{"formula": "Zr7Te", "sg": "Fm-3m", "case": "neutral H interstitial (H_{i}), 32-atom cell, Zr-rich", "xc": "DFT-HSE06", "remark": "doubtful: it includes the strain energy of another functional's geometry", "E_f [eV]": -0.59}